Calculations on neutral V(Rh) in InRh4NbMg2 in #123 (32-atom supercell, elemental reference states) with DFT-PBEsol yield an E_f of 2.00 eV. With hybrid DFT (HSE06), we obtain for the (0 1 0) face of GaVO3 in #63 (12.1 Å thick film) (remark: not the ground state) an IP of 5.30 eV.